Simulation summary

| compound | system | theory | remark | closest H···N hydrogen-bonding contact, surface O-H as donor [Å] | largest Δd(N-H) on adsorption [Å] |
|---|---|---|---|---|---|
| NH2 on a-SiO2 with 2.1 OSiMe3 and 2.1 OH per nm² | associative (non-dissociative) adsorption at 0.69 nm⁻² | r²SCAN+rVV10 | distant slab atoms move, so it may depend on the cell's size; one small patch, and a learned potential made the glass; the surface is metastable, as it has a lower form; at best metastable, as a reacted form is lower in r2SCAN+rVV10 | 1.73 | -0.003 |